Computed values

Task: estimate the r2SCAN result for an O atom (bonded to 2 In and 2 Zn; 3.95 Å from the defect) at interstitial H (charge -1; as a hydroxyl; nearest metals Ga at 2.4 Å, In at 2.5 Å, In at 2.8 Å, In at 3.2 Å and Zn at 3.3 Å) in melt-quenched amorphous InGaZnO₄ (quench rate 3 K/ps) (remark: not checked against measurements; a learned potential made the glass; it may ionize in a larger cell; metals trap two of the electrons, and in HSE06 such forms are almost never as stable as charge +1; includes a lasting rearrangement of the glass; without the cell's charged background, about 0.2 eV higher per unit of positive charge; with the core hole its sign may differ).
Answer: O 1s BE shift (initial state only) vs. mean O BE of the defect-free film 0.40 eV and initial-state oxygen 1s core-electron binding energy minus that of the same atom without the defect 0.03 eV